{"formula": "Cr1 Mn3 S6", "sg": "#148", "xc": "r²SCAN", "density of states within about 0.4 eV of the Fermi energy [states/eV per atom]": 0.452, "spin polarisation in the vicinity of the Fermi level [%]": 47.71, "largest local magnetic moment (spin contribution) [Bohr magnetons]": 3.541}
{"formula": "Al6 Co1 Cu2 Ru3", "sg": "#107", "xc": "PET-OMat-S (machine-learned potential)", "E_f [eV/atom]": -0.54}
{"formula": "Be2 Mg1 S5 Zn2", "sg": "#160", "xc": "SevenNet-l3i5 (machine-learned potential)", "incompressibility [GPa]": 77}
{"formula": "TaIr2Cu", "sg": "P4/mmm", "case": "Hf substituting for Ta, 1 in 8", "xc": "HSE", "substitution energy E_sub [eV]": -1.06}
{"formula": "ordered Sr2Zn0.5Cd0.5O3", "sg": "#12", "xc": "AM05", "atomic volume [Å3/atom]": 15.6}
{"formula": "Cd1 Pb3 Se1 Te3", "sg": "#38", "case": "(010) surface, 8.8 Å thick layer", "xc": "HISS", "ionization potential [eV]": 5.10}
{"formula": "TaW6Mo", "sg": "P4/mmm", "case": "Nb substituting for Ta, 1 in 4", "xc": "AM05", "density of states within about 0.4 eV of the Fermi energy [states/eV per atom]": 0.425}
{"formula": "Au3 Ti1 Zn2", "sg": "#123", "case": "substitutional Li impurity at the Zn site, substitution level 1/8", "xc": "r2SCAN+D3(BJ)-ATM", "substitution energy E_sub [eV]": -0.78}
{"formula": "O3 Sn1 Sr1", "sg": "#74", "case": "substitutional Si impurity at the Sn site, 12.5% Si-doped", "xc": "HSE", "calculated widest DOS gap near the Fermi level E_F [eV]": 3.387, "calculated gap between the highest occupied and lowest unoccupied levels [eV]": 3.387, "observed": "undoped O3 Sn1 Sr1 (orthorhombic perovskite, Pnma): band gap 4.27 eV (indirect)"}
{"formula": "Ca1 Hf4 S8", "sg": "#166", "case": "substitutional Ti impurity at the Hf site (site 1 of 2), substitution level 1/8", "xc": "GGA-PBEsol", "substitution energy E_sub [eV]": 0.45}
{"formula": "ordered CsCl0.75Br0.25", "sg": "#139", "xc": "GGA-PBEsol", "stiffness matrix element C33 [GPa]": 34.11, "stiffness matrix element C44 [GPa]": 3.49, "isotropic Poisson ratio (VRH)": 0.305, "longitudinal sound speed in the polycrystalline material [km s⁻¹]": 2.559, "polycrystalline transverse sound velocity [km s⁻¹]": 1.355, "θ_D^el [K]": 129.3}
{"formula": "As1 Cu1 O4", "sg": "#82", "case": "substitutional Au impurity at the Cu site, substitution level 1/4", "xc": "r²SCAN", "a [Å]": 5.738, "cell parameter along the c axis [Å]": 4.723, "average nearest-neighbor distance at the 4-coordinate dopant site [Å]": 1.984, "per-atom volume change ΔV/V_0 [%]": 1.676}
{"formula": "Bi1 Ca1", "sg": "#194", "case": "(10-10) surface, 8.4 Å thick layer", "xc": "MACE-MPA-0 (machine-learned potential)", "surface energy per unit area [J/m2]": 0.49}
{"formula": "YNi4Sb2", "sg": "P42/mnm", "case": "neutral Sb vacancy, 28-atom cell, from the pure elements", "xc": "GGA-PBEsol", "ΔE_f [eV]": 2.28}
{"formula": "Hf3Ta2NbC6", "sg": "P-3m1", "case": "neutral Ta-on-Hf antisite (site 2 of 2), 36-atom cell, from the pure elements", "xc": "r²SCAN", "ΔE_f [eV]": 0.89}
{"formula": "Au1 Co1 Sn4", "sg": "#123", "case": "(101) surface, 14.8 Å thick layer", "xc": "r²SCAN", "E_vac − E_F [eV]": 4.30}
{"formula": "Cu8 Ni2 Rh1 Ru1", "sg": "#139", "xc": "LDA", "remark": "doubtful: it includes the strain energy of another functional's geometry", "E_f [eV/atom]": 0.11}
{"formula": "Mn4 Nb1 P2", "sg": "#136", "case": "(100) surface, 6.7 Å thick layer", "xc": "r²SCAN", "net magnetic moment μ [μ_B/atom]": 2.08}
{"formula": "Cd2 Cu1 In1 S4", "sg": "#42", "xc": "HSE", "reflectance at 589 nm [%]": 24.82, "refractive index at a wavelength of 589 nm": 2.909, "k at 589 nm": 0.446, "refractive index at a wavelength of 193 nm": 2.858, "k at 193 nm": 1.399}
{"formula": "Ba2Ag2Cu2Se3S", "sg": "Cm", "xc": "HSE", "density [g/cm3]": 6.119, "mean NN distance [Å]": 2.549, "a [Å]": 14.04, "lattice parameter b [Å]": 6.014, "cell parameter along the c axis [Å]": 5.698, "∠(a, c) of the conventional cell [°]": 90.19}
{"formula": "Ba2 La1 O6 Ta1", "sg": "#148", "case": "substitutional Ir impurity at the Ta site, substitution level 1/4", "xc": "r²SCAN", "a [Å]": 6.138, "cell parameter along the c axis [Å]": 14.78, "average nearest-neighbor distance at the 6-coordinate dopant site [Å]": 1.974, "per-atom volume change ΔV/V_0 [%]": -0.749}
{"formula": "hexagonal Ta2N", "sg": "#162", "case": "(10-11) surface, 6.7 Å thick layer", "xc": "HSE", "density of states within about 0.2 eV of the Fermi energy [states/eV per atom]": 0.430}
{"formula": "Ge1 Hf2 Ni1 Si1", "sg": "#12", "case": "(010) surface, 3.9 Å thick layer", "xc": "r2SCAN+rVV10", "E_vac − E_F [eV]": 4.50}
{"formula": "F2 O6 P2 Ti1", "sg": "#164", "case": "sheet, N = 2 layers", "xc": "LDA", "ionization potential [eV]": 8.02}